Calculations on a surface Zr atom (bonded to 6 O, and to N of the adsorbate; 1.0 Å below the adsorbate-free surface's top heavy atom) beside the adsorbed product of the step O-H* + Zr(NMe2)4 → O-Zr(NMe2)3* + HNMe2 on surface-hydroxylated m-ZrO$_{2}$(001) (7.5 OH_br/nm²) (coverage 0.93 per nm²) with r²SCAN ΔSCF on r²SCAN+rVV10 geometries (remark: its lab check passed, but had no case like this; its calibration, in a metal, may not carry over; the product may have lower forms; less sure for a transition metal in a compound) yield a Zr 3d5/2 core-level binding energy (CLBE, from the surface's pre-adsorption vacuum level, aligned to one measured peak) of 186.48 eV.